Simulation summary

Q: What does r2SCAN give for monoclinic AgAl<sub>2</sub>Si<sub>2</sub>As<sub>5</sub> [C2, no. 5]?
A: The V/N is 22.4 A^3/atom.

Q: What does r2SCAN+rVV10 give for monoclinic PbAs<sub>2</sub>Te<sub>4</sub> [C2/c, no. 15]?
A: The net magnetization is 0.00 μ_B/atom.

Task: estimate the r2SCAN+rVV10 result for tetragonal KIn<sub>3</sub>Se<sub>4</sub> [I422, no. 97].
Answer: formation energy per atom -0.83 eV atom⁻¹

Q: What does r2SCAN+rVV10 give for trigonal CaGeSBr [P-3m1, no. 164]?
A: The modulus of rigidity is 16 GPa and the modulus of elasticity in tension is 40 GPa.

Q: What does r2SCAN+rVV10 give for orthorhombic Ga<sub>4</sub>GeSiAs<sub>4</sub> [Imm2, no. 44]?
A: The formation energy per atom is -0.33 eV atom⁻¹.

Q: What does r2SCAN+rVV10 with the gap of HSE06, with independent particles give for Li6Cd5SnSb4 [P1]?
A: The k<sub>film</sub>(365 nm) is 2.48 and the film n at 365 nm is 3.95.

Task: estimate the r2SCAN result for cubic ZrAuTl [F-43m, no. 216].
Answer: mass density 11.83 g/cm^3, E<sub>compound</sub> − E<sub>competing</sub> phases 42 meV/atom and crystal binding energy relative to isolated atoms 4.09 eV atom⁻¹

Task: estimate the r2SCAN+rVV10 result for rhombohedral ZnGa<sub>4</sub> [R-3m, no. 166].
Answer: V/N 16.8 A^3/atom

Q: What does r2SCAN give for a (2-1-13)-oriented surface of rhombohedral HfGeBr<sub>3</sub>Cl<sub>3</sub> [R3, no. 146]?
A: The surface energy is 0.12 J/m².

Q: What does r2SCAN+rVV10 give for Tb2MnVO8 [I-4m2]?
A: The formation energy per atom is -3.03 eV atom⁻¹.

Task: estimate the r2SCAN+rVV10 result for a (121)-oriented surface of tetragonal Ag<sub>2</sub>MgSiS<sub>4</sub> [I-4, no. 82].
Answer: surface energy 0.65 J/m²

Q: What does r2SCAN give for tetragonal Zr<sub>6</sub>RuOs<sub>2</sub> [I4/mmm, no. 139]?
A: The formation energy per atom is -0.39 eV atom⁻¹.